{"formula": "Eu2H3I", "sg": "P-3m1, trigonal", "xc": "SevenNet-l3i5 (machine-learned potential)", "remark": "without LO-TO splitting", "maximum zone-center phonon frequency (no LO-TO splitting) [cm⁻¹]": 977}